{"formula": "Ta2IrGa3", "sg": "P63/mmc", "case": "Ti substituting for Ta, 1 in 12", "xc": "r2SCAN", "a [Å]": 5.102, "lattice parameter c [Å]": 8.070, "average of the 16 shortest interatomic distances from the doping site [Å]": 2.990, "ΔV/V (per-atom volumes) [%]": -0.049}
{"formula": "tetragonal MoPt8 intermetallic", "sg": "I4/mmm, tetragonal", "case": "(110) slab, 11.8 Å film", "xc": "SCAN+rVV10", "electronic density of states near the Fermi level (within about 0.2 eV) [states/eV per atom]": 0.978}
{"formula": "orthorhombic hafnium chromium silicide HfCrSi", "sg": "Pnma, orthorhombic", "case": "Hf-site Y, 1 in 8", "xc": "HISS", "electronic density of states near the Fermi level (within about 0.4 eV) [states/eV per atom]": 0.255}
{"formula": "orthorhombic Co6Ni3Cu intermetallic", "sg": "Amm2, orthorhombic", "case": "neutral Co vacancy (next to 7 Co, 1 Cu and 4 Ni), 30-atom cell", "xc": "r2SCAN", "electronic density of states near the Fermi level (within about 0.4 eV) [states/eV per atom]": 0.770, "spin polarization P close to the Fermi level [%]": -64.19, "net spin magnetisation per cell [μ_B]": 38.26, "highest spin moment of any atom [μ_B]": 2.025}